Calculated properties

1. amorphous InGaZnO4 of low density (5.24 g/cm³), 10 O atoms (those within 4 Å of the defect) at interstitial H (charge -1; as H on metal; nearest metals Ga at 1.6 Å, Zn at 1.7 Å, In at 3.3 Å, Ga at 3.4 Å and In at 3.4 Å): r²SCAN (remark: not checked against measurements; a learned potential made the glass; usually not the lowest form at this charge; without the cell's charged background, about 0.2 eV higher per unit of positive charge) average initial-state O 1s core-level binding energy shift relative to the same atoms in the defect-free structure -0.09 eV